First-principles data

InGaZnO4 quenched into the amorphous state at 3 K ps⁻¹, O atom (bonded to 1 In and 2 Zn; to 2 In and 2 Zn without the defect; 3.02 Å from the defect) at interstitial H (charge -1; as H on metal; nearest metals Ga at 1.6 Å, Zn at 2.0 Å, Ga at 2.7 Å, Ga at 2.8 Å and Zn at 3.0 Å) by DFT (r2SCAN) (remark: not checked against measurements; a learned potential made the glass; usually not the lowest form at this charge; without the cell's charged background, about 0.2 eV higher per unit of positive charge; with the core hole its sign may differ) -> initial-state O 1s core-level shift (CLS) from the mean O binding energy in the defect-free film -0.43 eV, defect-induced initial-state shift in the O 1s binding energy of the same atom -0.13 eV